Simulation summary

crystal	space group	theory	result
rhombohedral Pt₄Ge₄Te₃S	R3	DFT (PBEsol)	volume per atom 19.6 Å³/atom
cubic Y₃AlN	Pm3̄m	PET-OMAD-S (machine-learned potential)	E_form -1.02 eV per atom